First-principles data

r²SCAN+rVV10 gives the TiN(100)-supported Ag_2 cluster (bare support) (energetically preferred flat adsorption geometry) a minimum intra-cluster Ag-Ag bond length of 2.70 Å, a d_min to surface Ti of 2.82 Å, a net Bader charge of the cluster of -0.48 e, a cluster net spin magnetic moment from Hirshfeld analysis of 0.0 μ_B and an E_adh, frozen free-cluster reference (positive = bound) of 1.84 eV. LAK on r²SCAN geometries predicts that a Zn atom (bonded to 4 O; 2.93 Å from the defect) at an O vacancy holding two H (charge 0; as two H on metals; the missing O was bonded to 1 In and 2 Ga; nearest metals Ga at 1.6 Å, In at 2.2 Å, Ga at 2.5 Å, Zn at 2.9 Å and Ga at 3.6 Å) in InGaZnO4 (amorphous, low density, 5.53 g/cm³) (remark: such values missed their lab check; a learned potential made the glass; the sign means little, as η is near 1) has a ⁶⁷Zn quadrupole coupling constant (C_Q) of 13.1 MHz. rev-vdW-DF2 predicts that the reaction Al(CH3)3* + ScBr3* → Al(CH3)3Br* + ScBr2* on Al/Sc-terminated Al3Sc(111) (remark: this method missed its lab check; the saddle is only one stage's, and another may be higher; DFT didn't follow the whole path; the top lies below the separated reactants or products) has a reaction barrier referenced to the separately adsorbed reactants of 0.71 eV. ωB97M-V/C-PCM//B3LYP-D4 predicts that the aqueous cleavage of the Si-O bond of SiF2-O in the ring SiF2O(SiH2O) (a cluster model of strained SiO2) by water (3 further explicit waters, in pure water, an alternative to the lowest path found, associative path) (remark: this method missed its lab check; rough, as a constrained structure stands in for a saddle) has a Gibbs free energy barrier at 25 °C (largest rise from the reactants or any preceding minimum) of 31.7 kJ mol⁻¹. r²SCAN+rVV10 gives a free-standing (111) film of 5 cation layers cut from monoclinic (P21/c) Hf0.5Zr0.5O2 (Hf and Zr in alternate planes, with 4 × (O replaced by 2 F) on each face per 49 Å² cell) (remark: not checked against measurements) an average bond length of 3-fold coordinated O at the surface with the lower vacuum level of 2.07 Å, an average net charge from Bader partitioning for oxygen bonded to 3 cations at the surface with the lower vacuum energy level of -1.29 e, an average bond length of 4-fold coordinated O at the surface with the lower vacuum level of 2.22 Å and an average net charge from Bader partitioning for oxygen bonded to 4 cations at the surface with the lower vacuum energy level of -1.35 e. r²SCAN-D4/SMD//B3LYP-D4 predicts that H3PO4-mediated Ge–O bond cleavage of Ge(OH)3-OH in water (with 3 extra explicit water molecules and 1 M etchant, via an associative route) (remark: this method missed its lab check) has a relative Gibbs energy of the pre-reactive complex (25 °C, separated reactants as zero) of 5.0 kJ mol⁻¹, a Gibbs free energy of the first transition state (Ge-O bond formation and H transfer) relative to the separated reactants at 25 °C of 23.3 kJ mol⁻¹, a ΔG for forming the first intermediate, an adduct, from the separate reactants at 25 °C of 20.3 kJ mol⁻¹, a free energy of intermediate 2 (an adduct) with respect to the isolated reactants at 25 °C of 17.3 kJ mol⁻¹, a Gibbs free energy of TS2 (Ge–O bond cleavage) relative to the separated reactants at 25 °C of 22.0 kJ mol⁻¹ and a relative Gibbs energy of the post-reaction complex (25 °C, separated reactants as zero) of 7.6 kJ mol⁻¹. DFT (r2SCAN) gives NaCl-type ZnO with Mg substituting 50% of the cations (0 GPa, Zn24Mg24O48 quasirandom supercell, single configuration) (remark: the same calculation in r2SCAN+rVV10 missed its lab check) a relative energy (wurtzite phase = 0) of -7.3 meV per formula unit. ωB97M-V//ωB97X-D3(BJ) predicts that the gas-phase dissociation SnCl2(NEtMe)⁺ → SnCl(NEtMe) + Cl⁺ (remark: not checked against measurements; the ion is at best metastable) has a dissociation energy (T = 0 K) of 7.33 eV. ωB97X-D3(BJ) gives the insertion channel of the gas-phase SiF2 + SiHCl3 reaction leading to SiHF2SiCl3 an activation entropy at 298 K and 1 bar relative to the separated reactants on the singlet surface of -160.8 J/(mol K) and a ZPE(TS) − ΣZPE(isolated reactants) for the singlet path of 1.5 kJ mol⁻¹. transition-state theory on rev-vdW-DF2//r²SCAN+rVV10 gives the reaction O-H* + Mo(PhEt)2 → O-Mo(PhEt)(PhEt·H)* (Mo(PhEt)2 = bis(ethylbenzene)molybdenum) on amorphous TiO2 surface with an OH density of 4.1 nm⁻² (10 Pa gas pressure, 1.46 nm² cell) (remark: this method missed its lab check on sticking probabilities; a lower path may exist; a spin crossing wasn't calculated; a structure isn't fully relaxed; an electron probably moves on adsorption; its electronic state is in doubt; one patch of a glass that a learned potential made; the adsorbed molecule is an ion; the path was followed in a higher electronic state; the product can fall back, so it assumes a further step that takes 1 s) a log10 of the site-normalized net reaction rate in s⁻¹ at 150 °C, with competing channels neglected of -3.7, a log10 of the site-normalized net reaction rate in s⁻¹ at 250 °C, with competing channels neglected of -5.1, a log10 of the site-normalized net reaction rate in s⁻¹ at 350 °C, with competing channels neglected of -6.8 and a log10 of the site-normalized net reaction rate in s⁻¹ at 450 °C, with competing channels neglected of -8.0. hybrid DFT (HSE06) gives an arsenic-vacancy complex in diamond cubic Si (space group Fd-3m) (charge 0, spin 1/2, about Cs symmetry, nucleus: Si with 4 Si at 2.36 Å, 5.91 Å from the atom with the most spin) (remark: the isotropic part lacks core polarization) a ²⁹Si HFC A_xx (principal value of smallest magnitude) of -9.48 MHz, an intermediate-magnitude principal value of the ²⁹Si hyperfine tensor of -9.88 MHz and a ²⁹Si HF tensor principal value A_ii (largest in magnitude) of -15.5 MHz. r²SCAN-D4//PBE0-D3(BJ) gives the gas-phase reaction BF3 + H2O → BF2(OH) + HF a ΔH_rxn at 298 K of 10.8 kJ mol⁻¹. transition-state theory on HSE06-D3(BJ)//r²SCAN+rVV10 gives the reaction O-HfCl2(OH)* + H2O → O-HfCl(OH)2* + HCl (co-reactant's ligand exchange; following O-H* + HfCl4 → O-HfCl3* + HCl and then O-HfCl3* + H2O → O-HfCl2(OH)* + HCl; the grafted Hf is bonded to one O and one OH of the surface) on hydroxylated α-cristobalite SiO2(101) with 4.9 single silanols per nm² (surface supercell of 1.63 nm²) (remark: r2SCAN+rVV10 missed its lab check on barriers; the products lie above the transition state) a log10 of the reaction rate per free site in s⁻¹ from the gas at 1 Torr and 100 °C of 0.9, a log10 of the reaction rate per free site in s⁻¹ from the gas at 1 Torr and 200 °C of 1.3, a log10 of the reaction rate per free site in s⁻¹ from the gas at 1 Torr and 300 °C of 1.5, a log10 of the reaction rate per free site in s⁻¹ from the gas at 1 Torr and 400 °C of 1.8, a log10[k(100 °C)/s⁻¹], starting from the adsorbed state of 1.3 and a log10[k(200 °C)/s⁻¹], starting from the adsorbed state of 4.0. LAK on r²SCAN geometries predicts that an H atom (of a hydroxyl; nearest O at 0.966 and 2.67 Å; its O has Zn at 2.03 Å (which has 4 O), Zn at 2.05 Å (4 O), Zn at 2.17 Å (3 O)) at an O vacancy holding two H (charge +2; as one H on metal and a hydroxyl; the missing O was bonded to 1 In, 2 Ga and 1 Zn; nearest metals Zn at 1.8 Å, In at 2.0 Å, Ga at 2.4 Å, Ga at 2.8 Å and Ga at 3.2 Å) in non-crystalline In–Ga–Zn oxide with [In]:[Ga]:[Zn] = 1:2:1 (remark: such values missed their lab check, which had only other elements; a learned potential made the glass; includes a lasting rearrangement of the glass) has a ²H C_Q of 0.307 MHz and an EFG tensor asymmetry of 0.04. a mean-field microkinetic model on RPBE//rev-vdW-DF2 (worse than guessing on published processes) gives thermal ALD of TiAl on Al-terminated γ-TiAl(110) from TiF4, then Al(CH3CH(CH2)CH3)3 (doses: 10 Pa for 2 s then 100 Pa for 10 s, with 5 s purges) (remark: this model missed its lab check; saturation is unsure, as dense layers rebuild the surface; etching; that may be false, as this functional puts deposition too far uphill; etching may be this functional's error) a net Al atom uptake per ALD cycle at 300 °C of -2.7 atoms/nm² and a net Ti atom uptake per ALD cycle at 300 °C of -2.7 atoms/nm². ωB97X-D3(BJ) predicts that the gas-phase ligand exchange MoO2F2 + AlH(CH3)2 → MoH(O)2F + Al(CH3)2F has an entropy change of the reaction at 298 K and 1 bar of 10.4 J/(mol K) and a ΔZPVE from reactants to products of 2.4 kJ mol⁻¹. DFT (r2SCAN) gives wurtzite AlN with Sc on 25% of the cation sites, with the dopants confined to every second basal plane (stress-free, Al36Sc12N48 cell) a low-frequency dielectric constant for E ⊥ c, clamped cell of 9.21 and an ε_∥(0) for E ∥ c at fixed strain of 10.99. PW6B95-D3(BJ)//ωB97X-D3(BJ) gives the gas-phase reaction Al(CH3CH(CH3)O)(CH3)2 + Si(OCH3)(OSiH3)3 → Al(OSi(OSiH3)3)(CH3CH(CH3)O)(CH3) + C2H6 (second reactant: a molecular model of a methoxy group; surface modeled: silica) (remark: not checked against measurements) a singlet TS enthalpy relative to isolated reactants (T = 298 K) of 129.2 kJ mol⁻¹. DFT (r2SCAN) predicts that aluminum-site gallium neighboring oxygen-site carbon in α-Al2O3 (space group R-3c) (charge state -2) (remark: such values missed their lab check) has an initial-state O 1s core-level binding energy shift relative to the pristine crystal for an atom 3.2 Å from the defect center of -0.75 eV, an initial-state O 1s core-level binding energy shift relative to the pristine crystal for an atom 3.6 Å from the defect center of -0.47 eV, an initial-state O 1s core-level binding energy shift relative to the pristine crystal for an atom 3.7 Å from the defect center of -1.89 eV and an initial-state O 1s core-level binding energy shift relative to the pristine crystal for an atom 3.9 Å from the defect center of -1.86 eV. DFT (LDA) predicts that antipolar orthorhombic (Pbca) HfO2 with Fe on 12.5% of the cation sites and compensating vacancies on 3.12% of the O sites (stress-free, one quasi-random Hf28Fe4O62 cell) (remark: not checked against measurements; an electronic state is unsure) has an energy above the polar orthorhombic phase (Pca2_1) of -9.2 meV per formula unit. detailed balance with unit sticking on optB88-vdW//rev-vdW-DF2 predicts that NHNH adsorbed on Cu(111) (remark: the same calculation in rev-vdW-DF2 missed its lab check on binding energies) has a desorption rate constant at 200 °C, log10(k/s⁻¹) of 7.7, a desorption rate constant at 300 °C, log10(k/s⁻¹) of 9.2 and a desorption rate constant at 400 °C, log10(k/s⁻¹) of 10.2. HSE06 on r²SCAN+rVV10 geometries gives Al in place of Hf paired with a vacancy of O at the 180° domain wall on (010) in polar orthorhombic (Pca21) HfO2 (with the tetragonal pattern reversed and the polar layers in register, which is locally Pbca, charge +1, defect at (0, 0, 0) and (0.25, -0.25, 0.25) of the non-polar parent's cell, 3-fold O site, one defect per 53 Å² of wall, wall moving with oxygen staying in its cation tetrahedron) (remark: not checked against measurements) an activation energy for motion of an equal area of pristine domain wall of 1.934 eV. rev-vdW-DF2 gives a 4-layer WSe2 nanosheet with AbA–BcB–CbC–AcA interlayer registry (stacking sequence read from the bottom up, capital letters denote anions) (remark: not checked against measurements) an a (fixed at the monolayer value) of 3.299 Å, an interlayer adhesion energy per interface of 22.66 meV/Å^2, a potential step ΔV (upper minus lower vacuum) of 0.0 mV and a 2D electric polarization along the upward surface normal of 0.000 pC/m. ωB97M-V//ωB97X-D3(BJ) gives the gas-phase dissociative ionization e⁻ + SiH3(OSiMe3) → SiH3⁺ + OSiMe3 + 2 e⁻ (remark: not checked against measurements) a thermochemical threshold at 0 K of 13.48 eV. DFT-PBEsol gives atomic site-swapping disorder in Nb1 Si2 (space group P6_222) (long-range order parameter S = 0.76, with 1 fully ordered and 0 fully disordered) a typical Nb–Nb nearest-neighbor distance of 3.03 Å, a typical shortest Nb–Si distance for each Nb atom of 2.59 Å and a typical Si–Si nearest-neighbor distance of 2.53 Å. HSE06 (relaxed in HSE06) gives O_i in a-In-Ga-Zn-O (In:Ga:Zn = 2:3:1) (at a site where it rests at charge 0 as a peroxide ion, with O bonded to Ga at 1.93 Å, In at 2.18 Å, In at 2.41 Å, and O bonded to Ga at 2.04 Å, Ga at 2.25 Å, Fermi level at the conduction band minimum, against ½O2) (remark: a learned potential made the glass; not checked against measurements, and a related check on crystals missed; one site in one model) a charged-state formation energy (q = 0) of 1.06 eV, a charged-state formation energy (q = -1) of 0.09 eV and a charged-state formation energy (q = -2) of -1.42 eV. PBEsol on r²SCAN geometries predicts that vacancy-mediated copper diffusion in Mo1 P1 (space group P-6m2) (substituting for P, as a complex with a vacant P site) (remark: not checked against measurements; activation energies built on it missed their lab check) has an activation energy for migration within the (001) plane of 1.91 eV, an upper-bound activation energy for migration in three dimensions of 4.47 eV and a peak energy of the highest impurity–vacancy exchange step, measured from the most strongly bound impurity–vacancy pair of 1.20 eV. DFT (r2SCAN) gives In1 Lu1 Rh1 (space group Pnma) (r2SCAN cell and atomic positions, with c > a > b) a ballistic-limit conductance per cross-sectional area, current crossing the (111) plane of 0.502 ×10¹⁵ S/m². r²SCAN ΔSCF on r²SCAN+rVV10 geometries predicts that bare rutile GeO2(110) (remark: its lab check passed, but had no case like this) has a bulk-like O 1s binding energy at about 6 Å depth (vacuum-level reference, calibrated using one measured line) of 538.00 eV. r²SCAN+rVV10//rev-vdW-DF2 gives CH3N(CH2)NH2* dissociation to CH3N(CH)NH2* + H* at the (0001) surface of ruthenium (remark: the same calculation in rev-vdW-DF2 missed its lab check) an activation energy from the adsorbed reactant of 0.50 eV. optB88-vdW//rev-vdW-DF2 predicts that SiH3SiHSiH3 adsorbed on the Si-terminated Mo3Si(110) surface (remark: the same calculation in rev-vdW-DF2 missed its lab check; an adsorbate has partly split) has a ΔE_f [SiH4(g)/H2(g) reference] of -1.83 eV. PBE0-D3(BJ) predicts that the gas-phase reaction [La(SMe)3]2 → 2 La(SMe)3 (remark: not checked against measurements) has a dissociation enthalpy at 298 K of 276.4 kJ mol⁻¹ and an entropy change of the reaction at 298 K and 1 bar of 192 J/(mol K).